First-principles data

Compound  Method  d$_{min}$ (film–substrate) [Å]  Dipole-induced potential shift at the interface [eV]
P6/mmm ZrB2(11-20) on Cmcm Ta3N5(110)  r²SCAN+rVV10  1.45  -0.365
Hf$_{3}$AlN(001)/ZnSe(110) interface  r²SCAN+rVV10  2.55  -0.412
TiN(100)/GdTaO$_{4}$(010) interface  r²SCAN+rVV10  2.16  -0.502
MgSc$_{2}$S$_{4}$(100)/SrBi$_{2}$Ta$_{2}$O$_{9}$(100) interface  r²SCAN+rVV10  1.99  0.778